{"compound": "Ra4Nb3VO12", "space_group": "Im-3m", "method": "r2SCAN+U", "sizes of spin moments (with spin-orbit coupling, V) [μB]": 2.06, "net spin moment (with spin-orbit coupling) [μB per formula unit]": 2.00}